Calculated properties

cubic PbSe (100)/cubic AgCl (100) interface | r2SCAN+rVV10 with HSE06 band edges | valence band offset E_v(PbSe) − E_v(AgCl): 1.00 eV | conduction band offset E_c(PbSe) − E_c(AgCl): -1.05 eV
cubic ZnSe₂ (100)/cubic KCl (100) interface | r2SCAN+rVV10 with HSE06 band edges | valence band offset E_v(ZnSe₂) − E_v(KCl): 2.35 eV | conduction band offset E_c(ZnSe₂) − E_c(KCl): -2.59 eV
orthorhombic Ag₂GeO₃ (001)/orthorhombic Si₂CN₄ (100) interface | r2SCAN+rVV10 with HSE06 band edges | valence band offset E_v(Ag₂GeO₃) − E_v(Si₂CN₄): 0.215 eV | conduction band offset E_c(Ag₂GeO₃) − E_c(Si₂CN₄): -4.31 eV
orthorhombic PbZrO₃ (001)/tetragonal CuGaSe₂ (101) interface | r2SCAN+rVV10 with HSE06 band edges | valence band offset E_v(PbZrO₃) − E_v(CuGaSe₂): -1.88 eV | conduction band offset E_c(PbZrO₃) − E_c(CuGaSe₂): 0.286 eV
hexagonal ZnS (101̄0)/tetragonal RbN₃ (100) interface | r2SCAN+rVV10 with HSE06 band edges | valence band offset E_v(ZnS) − E_v(RbN₃): 0.453 eV | conduction band offset E_c(ZnS) − E_c(RbN₃): -1.66 eV
tetragonal K₂PdCl₄ (201)/cubic InP (110) interface | r2SCAN+rVV10 with HSE06 band edges | valence band offset E_v(K₂PdCl₄) − E_v(InP): -2.33 eV | conduction band offset E_c(K₂PdCl₄) − E_c(InP): -0.668 eV
tetragonal ZrO₂ (100)/pyrochlore Ca₂Nb₂O₇ (110) interface | r2SCAN+rVV10 with HSE06 band edges | valence band offset E_v(ZrO₂) − E_v(Ca₂Nb₂O₇): -1.10 eV | conduction band offset E_c(ZrO₂) − E_c(Ca₂Nb₂O₇): 1.66 eV
rhombohedral MgPdF₆ (011̄2)/β-TeO₃ (011̄2) interface | r2SCAN+rVV10 with HSE06 band edges | valence band offset E_v(MgPdF₆) − E_v(TeO₃): -0.182 eV | conduction band offset E_c(MgPdF₆) − E_c(TeO₃): 0.908 eV
cubic SrTiO₃ (100)/defect chalcopyrite ZnAl₂Se₄ (100) interface | r2SCAN+rVV10 with HSE06 band edges | valence band offset E_v(SrTiO₃) − E_v(ZnAl₂Se₄): 2.23 eV | conduction band offset E_c(SrTiO₃) − E_c(ZnAl₂Se₄): 2.34 eV
cubic Tm₂O₃ (110)/rhombohedral InSe (0001) interface | r2SCAN+rVV10 with HSE06 band edges (remark: 4f levels left out) | valence band offset E_v(Tm₂O₃) − E_v(InSe): -0.659 eV | conduction band offset E_c(Tm₂O₃) − E_c(InSe): 3.86 eV
orthorhombic AlInN₂ (100) [wurtzite (11-20)]/orthorhombic Mg₂SiO₄ (101) interface | r2SCAN+rVV10 with HSE06 band edges | valence band offset E_v(AlInN₂) − E_v(Mg₂SiO₄): 1.61 eV | conduction band offset E_c(AlInN₂) − E_c(Mg₂SiO₄): -2.66 eV
Fm-3m MgS(100) on F-43m BAs(110) | r2SCAN+rVV10 with HSE06 band edges | valence band offset E_v(MgS) − E_v(BAs): -1.58 eV | conduction band offset E_c(MgS) − E_c(BAs): 0.498 eV
F-43m GaP(100) on Pa-3 RuS2(100) | r2SCAN+rVV10 with HSE06 band edges | valence band offset E_v(GaP) − E_v(RuS₂): 0.669 eV | conduction band offset E_c(GaP) − E_c(RuS₂): 1.13 eV
cubic InAs (110)/hexagonal BeO (112̄0) interface | r2SCAN+rVV10 with HSE06 band edges | valence band offset E_v(InAs) − E_v(BeO): 3.31 eV | conduction band offset E_c(InAs) − E_c(BeO): -5.99 eV
cubic CdS (110)/cubic Ge (110) interface | r2SCAN+rVV10 with HSE06 band edges | valence band offset E_v(CdS) − E_v(Ge): -1.90 eV | conduction band offset E_c(CdS) − E_c(Ge): -0.465 eV [expt.: the interface of Ge with CdS: valence band offset 1.75 eV (Ge's edge is the higher, (10-10) face, no intralayer, Ge overlayer on CdS, photoemission), conduction band offset 0 eV (in size, amorphous Ge on cleaved CdS, photoemission)]
trigonal SnS₂ (0001)/orthorhombic SrV₂O₆ (001) interface, fit 2 | r2SCAN+rVV10 with HSE06 band edges | valence band offset E_v(SnS₂) − E_v(SrV₂O₆): 0.711 eV | conduction band offset E_c(SnS₂) − E_c(SrV₂O₆): -1.21 eV